AsBi4BrSe2Te2 [Cm, No. 8] by HSE06 (remark: doubtful: it includes the strain energy of another functional's geometry) -> energy relative to the composition-weighted average of Bi4AsTe4Br and Bi4AsSe4Br in their C2/m forms -5.562 meV atom⁻¹